We ran r2SCAN+U shifted to the HSE06 gap on Mn3CrO6 (space group R-3, #148) and found that its calculated E_onset − E_g is 0.01 eV, its absorption threshold for vertical transitions at α = 10 μm⁻¹ is 2.45 eV, its 589 nm absorption coefficient due to k-conserving transitions is 0.87 per μm and its η_max of an ideal 0.5 μm thick solar cell (direct transitions only) is 20.0 %.
When Cr(Se2O5)(SeO4) (space group Cc, #9) is calculated with r2SCAN shifted to the HSE06 gap, the calculated E_onset − E_g is 0.21 eV, the absorption threshold for vertical transitions at α = 10 μm⁻¹ is 2.68 eV, the 589 nm absorption coefficient due to k-conserving transitions is 3.1 per μm and the η_max of an ideal 0.5 μm thick solar cell (direct transitions only) is 21.1 %.
We ran r2SCAN shifted to the HSE06 gap on RaZn2P2 (space group I4/mmm, #139) and found that its calculated E_onset − E_g is 0.51 eV, its absorption threshold for vertical transitions at α = 10 μm⁻¹ is 2.77 eV, its 589 nm absorption coefficient due to k-conserving transitions is 2.6 per μm and its η_max of an ideal 0.5 μm thick solar cell (direct transitions only) is 13.7 %.
When alpha-GeSe is calculated with r2SCAN+rVV10 shifted to the HSE06 gap, the calculated E_onset − E_g is 0.50 eV, the absorption threshold for vertical transitions at α = 10 μm⁻¹ is 2.17 eV, the 589 nm absorption coefficient due to k-conserving transitions is 8.1 per μm and the η_max of an ideal 0.5 μm thick solar cell (direct transitions only) is 20.4 %.